Simulation summary

MACE-MPA-0 (machine-learned potential) gives orthorhombic Al$_3$PdTaTi [Amm2, #38] an average volume per atom of 15.7 Å^3/atom.
HSE06 predicts that hexagonal ScCaKF$_6$ [P$\bar{6}$, #174] has a calculated direct band gap of 8.547 eV, an isotropic shear modulus μ (Hill approximation) of 36.75 GPa, a modulus of elasticity (Hill average) of 96.22 GPa, a polycrystalline Poisson's ratio ν (Hill average) of 0.309, a speed of sound (longitudinal, polycrystalline) of 6.127 km/s and an isotropic aggregate V$_S$ of 3.221 km/s.
rSCAN predicts that tetragonal Al$_2$CaSe$_4$ [I422, #97] has a calculated bandgap of 3.28 eV.
r2SCAN+D3(BJ) predicts that rhombohedral In$_2$Sc$_3$Y$_2$N$_7$ [R3m, #160] (-3% biaxial strain in the (0001) plane) has an average volume per atom of 12.0 Å^3/atom.
LDA gives L10 CuAu a DOS near E$_F$ (about ±0.2 eV) of 0.263 states/eV per atom and a mean Fermi speed of 10.92 10⁵ m/s.
DSH gives rhombohedral BSe [R$\bar{3}$m, #166] a calculated bandgap of 2.93 eV.
PBEsol gives rhombohedral AgBa$_2$KBr$_6$ [R3, #146] a c$_{33}$ of 19.09 GPa, a c$_{44}$ of 5.47 GPa, a polycrystalline Poisson's ratio ν (Hill average) of 0.397, a speed of sound (longitudinal, polycrystalline) of 2.469 km/s, an isotropic aggregate V$_S$ of 1.022 km/s and a Debye temperature (elastic) of 103.6 K.
PBEsol gives antiperovskite ZnFe$_3$C a DOS near E$_F$ (about ±0.4 eV) of 0.842 states/eV per atom, a spin polarization near the Fermi level of -46.33 % and a maximum atom-resolved spin moment of 1.359 Bohr magnetons.